Formula & Symmetry & Method & Calculated band gap [eV] \\
\hline
Sn2HgMgP4 & I-4 & DFT-HSE06 & 1.35 \\